## calcium scandium plutonium oxide (CaScPu2O8) [P2]
r²SCAN+U results
O 2p PDOS per atom integrated over occupied states: 4.7
occupied O 2p band center relative to the valence band maximum: -2.84 eV